Calculated properties

compound, symmetry, functional, volume per atom [Å³/atom]
Sn₂Rh₂Sr, #139, r²SCAN+SOC, 22.7